Calculations on the (011̄5) surface of Mn₃MoO₆ (space group R3) with r²SCAN+U (remark: may be polar) yield a surface formation energy of 1.00 J m-2.

Calculations on the (11-1) surface of Cu2CrVO4 (space group P2/m) with DFT (r2SCAN) yield a surface formation energy of 1.01 J m-2.

Calculations on the (013) surface of V₂SiO₄ (space group Imma) with DFT (r2SCAN) (remark: may be polar) yield a surface formation energy of 1.45 J m-2.

Calculations on the (213) surface of InSn2Sb (space group I-42d) with r²SCAN+rVV10 yield a surface formation energy of 0.64 J m-2.